We ran r²SCAN on beta′-RuNb and found that its mean density of states in a window of roughly ±0.2 eV centred on E_F is 1.115 states/eV per atom, its average Fermi velocity is 4.797 10⁵ m/s, its arithmetic mean of the Voigt and Reuss shear moduli is 60.31 GPa, its E_VRH is 167.5 GPa, its single-crystal elastic constant C11 is 346.9 GPa and its single-crystal elastic constant C12 is 205.5 GPa.

We ran GGA-PBEsol on a sheet of TiPbSe2Te2 and found that its mean density of states in a window of roughly ±0.2 eV centred on E_F is 0.505 states/eV per atom.

When A15 Mo3Si (Pm-3n) (+4.5% shear strain between [110] and [001]) is calculated with LDA (remark: doubtful), the mean density of states in a window of roughly ±0.2 eV centred on E_F is 0.490 states/eV per atom.

When CoFe7 (P2/m) (ε = -3% along [010], all other strain components zero) is calculated with GGA-PBEsol, the mean density of states in a window of roughly ±0.2 eV centred on E_F is 0.939 states/eV per atom, the spin polarization P close to the Fermi level is 20.51 %, the largest atomic spin magnetic moment is 2.309 μB and the σ_uniaxial (tensile > 0) is -11.36 GPa.

We ran SCAN on WMn3Sb4 (P2/m) and found that its mean density of states in a window of roughly ±0.2 eV centred on E_F is 0.455 states/eV per atom, its spin polarization P close to the Fermi level is -9.61 % and its largest atomic spin magnetic moment is 3.488 μB.

We ran GGA-PBE on Ti4O5 (I4/m) and found that its mean density of states in a window of roughly ±0.2 eV centred on E_F is 0.449 states/eV per atom.

We ran GGA-PBE on SnZr3 (Fm-3m) ([111] axis strained uniaxially by +4.5%) and found that its mean density of states in a window of roughly ±0.2 eV centred on E_F is 1.474 states/eV per atom, its average Fermi velocity is 2.143 10⁵ m/s, its E_strained − E_unstrained is 15.03 meV/atom and its σ_uniaxial (tensile > 0) is 4.645 GPa.

When PbPt6Sb (P4/mmm) ([110] axis strained uniaxially by +1.5%) is calculated with r²SCAN, the mean density of states in a window of roughly ±0.2 eV centred on E_F is 0.464 states/eV per atom, the E_strained − E_unstrained is 1.017 meV/atom and the σ_uniaxial (tensile > 0) is 0.919 GPa.

When HfTiN2 (P-3m1) is calculated with GGA-PBEsol, the mean density of states in a window of roughly ±0.2 eV centred on E_F is 0.423 states/eV per atom and the average Fermi velocity is 4.070 10⁵ m/s.

We ran GGA-PBE on Fe3PtSiS2 (R-3m) and found that its mean density of states in a window of roughly ±0.2 eV centred on E_F is 0.816 states/eV per atom, its spin polarization P close to the Fermi level is -34.07 % and its largest atomic spin magnetic moment is 1.774 μB.

When HfSTe (P3m1) ([11-20] axis strained uniaxially by -1%) is calculated with AM05, the mean density of states in a window of roughly ±0.2 eV centred on E_F is 0.241 states/eV per atom and the average Fermi velocity is 4.106 10⁵ m/s.

When TaTiCa2O6 (P4/mmm) is calculated with GGA-PBE, the mean density of states in a window of roughly ±0.2 eV centred on E_F is 0.221 states/eV per atom.

When Nb2Ti3N5 (R-3m) is calculated with GGA-PBE, the mean density of states in a window of roughly ±0.2 eV centred on E_F is 0.415 states/eV per atom.

We ran rSCAN on MoAs (P6_3/mmc) and found that its mean density of states in a window of roughly ±0.2 eV centred on E_F is 0.464 states/eV per atom and its average Fermi velocity is 5.511 10⁵ m/s.

We ran GGA-PBE on Al2InP3 (P3m1) (remark: doubtful) and found that its mean density of states in a window of roughly ±0.2 eV centred on E_F is 0.348 states/eV per atom.

When β1-Cu3Al (Fm-3m) is calculated with MS2, the mean density of states in a window of roughly ±0.2 eV centred on E_F is 0.264 states/eV per atom and the average Fermi velocity is 11.88 10⁵ m/s.

We ran MS2 on CSi3 (Imm2) and found that its mean density of states in a window of roughly ±0.2 eV centred on E_F is 0.115 states/eV per atom.

When NiCu (R-3m) (on the lattice of PtCu) is calculated with LAK, the mean density of states in a window of roughly ±0.2 eV centred on E_F is 0.415 states/eV per atom, the average Fermi velocity is 5.135 10⁵ m/s, the spin polarization P close to the Fermi level is -28.68 % and the largest atomic spin magnetic moment is 1.139 μB.

We ran vdW-DF2 on TaScMg2 (Pmm2) (+2% biaxial (001) strain at constant perpendicular cell length) and found that its mean density of states in a window of roughly ±0.2 eV centred on E_F is 0.940 states/eV per atom.

When NbSrO3 (Pm-3m) (at the lattice parameters of SrFeO3) is calculated with LDA (VWN) (remark: doubtful), the mean density of states in a window of roughly ±0.2 eV centred on E_F is 0.187 states/eV per atom.

When RhHfGe (P-62m) (external pressure of 4 GPa) is calculated with r²SCAN, the mean density of states in a window of roughly ±0.2 eV centred on E_F is 0.566 states/eV per atom.

We ran GGA-PBEsol on NiIrCoSi6 (P3m1) and found that its mean density of states in a window of roughly ±0.2 eV centred on E_F is 0.241 states/eV per atom.

We ran SCAN on Pt6GeSi2 (P-6) (+1% uniaxial strain along [0001]) and found that its mean density of states in a window of roughly ±0.2 eV centred on E_F is 0.199 states/eV per atom.

When L11 CuPt is calculated with r²SCAN, the mean density of states in a window of roughly ±0.2 eV centred on E_F is 0.389 states/eV per atom and the average Fermi velocity is 8.025 10⁵ m/s.

We ran RPBE on AlCu2Ni (F-43m) and found that its mean density of states in a window of roughly ±0.2 eV centred on E_F is 0.422 states/eV per atom and its average Fermi velocity is 7.866 10⁵ m/s.

When Hf2Ti3N5 (R-3m) (-1% biaxial strain in the (0001) plane) is calculated with GGA-PBEsol, the mean density of states in a window of roughly ±0.2 eV centred on E_F is 0.410 states/eV per atom.

When SbNbCl8 (C2/m) (external pressure of 2 GPa) is calculated with LDA, the mean density of states in a window of roughly ±0.2 eV centred on E_F is 0.265 states/eV per atom.

When AlBAs2 (Pmma) is calculated with PW91 (remark: doubtful), the mean density of states in a window of roughly ±0.2 eV centred on E_F is 0.045 states/eV per atom.

We ran GGA-PBE on Al2CoLa (Cmmm) and found that its mean density of states in a window of roughly ±0.2 eV centred on E_F is 0.953 states/eV per atom.

We ran MS2 on PtPdSi2 (Pmc21) (+3.6% biaxial strain in the (010) plane) and found that its mean density of states in a window of roughly ±0.2 eV centred on E_F is 0.248 states/eV per atom.

We ran WC on Fe3Pd (R-3m) (on the lattice of Fe3Co) and found that its mean density of states in a window of roughly ±0.2 eV centred on E_F is 1.217 states/eV per atom, its average Fermi velocity is 3.301 10⁵ m/s, its spin polarization P close to the Fermi level is -11.38 % and its largest atomic spin magnetic moment is 2.242 μB.

We ran GGA-PBE on MnP-type NiSi (external pressure of 10 GPa) and found that its mean density of states in a window of roughly ±0.2 eV centred on E_F is 0.234 states/eV per atom.